DFT results

| crystal | symmetry | method | remark | bulk modulus B0 [GPa] |
|---|---|---|---|---|
| Pt₄RuCr | No. 38 | PET-OMat-S (machine-learned potential) | - | 221 |
| SrBa₂STeSe | No. 6 | SevenNet-0 (machine-learned potential) | - | 36 |
| BiCu₂Ba₂S₅ | No. 12 | PET-MAD-S 1.6 (machine-learned potential) | - | 51 |
| In₃Zr₅ | No. 69 | PET-OMAD-S (machine-learned potential) | doubtful: it relaxed to a cell whose proportions differ from the given one's by over 8% | 90 |
| Rh₄Ta | No. 139 | r2SCAN meta-GGA | - | 262 |
| BiFr₂F₆ | No. 164 | PET-MAD-S 1.6 (machine-learned potential) | - | 55 |
| Cd₂Zn₂Pd₄PtNi₃Sc₄ | No. 42 | MACE-MPA-0 (machine-learned potential) | - | 112 |
| Pt₃Co | No. 47 | PET-OMat-S (machine-learned potential) | - | 213 |